First-principles data

compound & space group & system & method & density of states within about 0.4 eV of the Fermi energy [states/eV per atom] \\
\hline
La5Ni5Cu2 & C2/m, monoclinic & Y substituting for La (Y(La)) (11-fold site), 1 in 15 & WC & 0.707 \\